Simulation summary

[r²SCAN] NbMnCoAl (F-43m), -0.5% biaxial strain in the (001) plane: total energy per atom referenced to zero strain = 0.885 meV atom⁻¹, average in-plane normal stress (+ tensile, − compressive) = -2.209 GPa
[PET-OMat-S (machine-learned potential)] Ni3Co2Si10 (Immm, No. 71), -2% equibiaxial strain in (001): total energy per atom referenced to zero strain = 7.864 meV atom⁻¹, average in-plane normal stress (+ tensile, − compressive) = -5.190 GPa
[LDA] GaAlAsBi (I212121), -1% biaxial strain in the (001) plane: total energy per atom referenced to zero strain = 1.514 meV atom⁻¹, average in-plane normal stress (+ tensile, − compressive) = -0.943 GPa
[LDA] Bi2Sb2S3Te3 (R3m), +2% biaxial strain in the (001) plane: total energy per atom referenced to zero strain = 6.082 meV atom⁻¹, average in-plane normal stress (+ tensile, − compressive) = 1.718 GPa